First-principles data

trigonal Hf₂VN₃ in P3̄m1, #164, Ti substituting for vanadium, site fraction 1/4
functional: r2SCAN+SOC
remark: doubtful: it includes the strain energy of another functional's geometry
substitution energy: -1.7 eV

chalcopyrite zinc tin arsenide in I4̄2d, #122, Si substituting for Sn, site fraction 1/8
functional: r2SCAN+SOC
substitution energy: 0.1 eV

cubic CaSiO3 perovskite in Pm-3m, Nb substituting for Ca, 1 in 8
functional: DFT-HSE06
remark: doubtful: it includes the strain energy of another functional's geometry
substitution energy: 7.2 eV

trigonal MoP (molybdenum phosphide) in P3m1, #156, Au substituting for Mo, site fraction 1/18
functional: rev-vdW-DF2
remark: doubtful: it includes the strain energy of another functional's geometry
substitution energy: 3.5 eV

triclinic Hg₅Zn₂Se₇ in P1, #1, Sb substituting for Se (site 2 of 4), site fraction 1/14
functional: DFT-HSE06
substitution energy: 1.9 eV

triclinic Ba₂Al₃ in P1̄, #2, Sn substituting for Al (site 1 of 2), site fraction 1/18
functional: PET-OMat-S (machine-learned potential)
substitution energy: -0.6 eV

bixbyite In2O3 in Ia-3, Ag substituting for In (site 1 of 2), 1 in 16
functional: DFT-PBEsol
substitution energy: 4.8 eV

Mg4Pt5Al in P4/mmm, Zn substituting for Al, 1 in 4
functional: DFT-r2SCAN
substitution energy: 0.9 eV

cubic FeZn₆ in Fm3̄m, #225, Mn substituting for Fe, site fraction 1/4
functional: PET-OMat-S (machine-learned potential)
substitution energy: -0.1 eV

rhombohedral La₈AsTe₄S₃ in R3̄m, #166, O substituting for S, site fraction 1/6
functional: DFT-PBEsol
substitution energy: -0.3 eV

trigonal Al₆P₂As₃Sb in P3m1, #156, S substituting for As (site 3 of 3), site fraction 1/9
functional: SOGGA
substitution energy: 0.1 eV

tetragonal Sc₄GaN₅ in I4/mmm, #139, Ti substituting for Sc (site 2 of 2), site fraction 1/20
functional: DFT-r2SCAN
substitution energy: 0.5 eV

orthorhombic Bi₂OS₂ in Ibam, #72, Sb substituting for Bi, site fraction 1/12
functional: DFT-HSE06
remark: doubtful: the cells may differ in a second way, such as a distortion that only some of them made, so their differences needn't come from the stated change
substitution energy: 0.0 eV

Zn7Se2Te5 in Cm, Cl substituting for Te (site 5 of 5), 1 in 15
functional: DFT-HSE06
substitution energy: 1.1 eV

tetragonal Ba₂PdAu₃Zn₄ in P4̄m2, #115, Hg substituting for Au (4-fold site), site fraction 1/12
functional: DFT (LDA)
remark: doubtful: it includes the strain energy of another functional's geometry
substitution energy: 0.5 eV

trigonal Mg₃Y₃Rh₂Zn in P31m, #157, Lu substituting for Y, site fraction 1/9
functional: DFT-PBEsol
substitution energy: 0.1 eV

tetragonal SrCu₂O₄ in I4₁/a, #88, S substituting for O, site fraction 1/16
functional: DFT-r2SCAN
substitution energy: 2.2 eV

Sn3Ge3Si10 in Cm, As substituting for Ge (site 1 of 3), 1 in 6
functional: r2SCAN+rVV10
remark: doubtful: it includes the strain energy of another functional's geometry
substitution energy: 0.3 eV

orthorhombic In₅GaAs₄Sb₂ in Pmm2, #25, Al substituting for In (site 1 of 5), site fraction 1/10
functional: DFT-r2SCAN
substitution energy: -0.3 eV

Co2AlSi2 in P-3m1, Sn substituting for Si, 1 in 18
functional: PET-MAD-S 1.6 (machine-learned potential)
substitution energy: 1.6 eV

YPtCuGa2 in P4/nmm, Sc substituting for Y, 1 in 6
functional: DFT-PBEsol
remark: doubtful: it relaxed to a cell whose proportions differ from the given one's by over 8%
substitution energy: 0.7 eV

orthorhombic LaPd₂Sb₂ in Cmme, #67, Hf substituting for La, site fraction 1/6
functional: DFT-r2SCAN
substitution energy: 3.6 eV

rhombohedral Ga₇P₄As₂Sb in R3m, #160, Mg substituting for Ga (site 3 of 7), site fraction 1/21
functional: DFT-HSE06
substitution energy: 0.2 eV

NbAu in Cmme, W substituting for Nb, 1 in 16
functional: GAM
remark: doubtful: it includes the strain energy of another functional's geometry
substitution energy: 0.8 eV

tetragonal Sr₂Ir₂GaGe in P4mm, #99, Zn substituting for Ge, site fraction 1/4
functional: DFT-HSE06
substitution energy: 1.0 eV

monoclinic AgZn₂GaSe₄ in Pm, #6, S substituting for Se (next to 1 Ga and 3 Zn), site fraction 1/16
functional: DFT-HSE06
substitution energy: 0.0 eV

rhombohedral CrMn₃S₆ in R3̄, #148, Ti substituting for Mn (site 2 of 2), site fraction 1/9
functional: DFT-HSE06
substitution energy: -2.7 eV

monoclinic W₅MoIr₅Cu in Pm, #6, vanadium substituting for W (site 5 of 5), site fraction 1/10
functional: DFT (LDA)
remark: doubtful: it includes the strain energy of another functional's geometry
substitution energy: -0.3 eV

cubic CaLaAuZn in F4̄3m, #216, Ag substituting for Au, site fraction 1/8
functional: DFT-r2SCAN
substitution energy: 1.1 eV

orthorhombic Ag₂La₄HgSn in Pmmm, #47, Pb substituting for Sn, site fraction 1/4
functional: DFT-r2SCAN
substitution energy: 0.2 eV

MgCu2SiSe4 in Pmn21, Sb substituting for Si, 1 in 4
functional: DFT-PBEsol
remark: doubtful
substitution energy: 1.6 eV

tetragonal TaNi₉Sb₂ in P4/mmm, #123, Nb substituting for Ta, site fraction 1/4
functional: r2SCAN+SOC
remark: doubtful: it includes the strain energy of another functional's geometry
substitution energy: 0.3 eV